Crystal  Theory  Remark  Result
tetragonal TiGa3 (001) on a kesterite-type Cu2ZnGeTe4 (001) substrate  r²SCAN+rVV10 with HSE06 band edges  this method failed a lab check: a barrier's change between two metals on one substrate  electron barrier 0.04 eV; hole barrier 0.35 eV
orthorhombic LaLuO3 (100)/cubic MgAl2O4 (110) junction  r²SCAN+rVV10  -  work of separation 2.84 J/m²; shortest distance across 1.80 Å; interface dipole -0.77 eV
hexagonal WN (10-10)/orthorhombic YAlO3 (100) junction  r²SCAN+rVV10  this method failed a lab check: work of separation  work of separation 1.59 J/m²
ZrNi2Si2/AlGaN2 (0001) Schottky junction  r²SCAN with HSE06 band edges  this method failed its lab check  electron barrier 1.23 eV; hole barrier 2.95 eV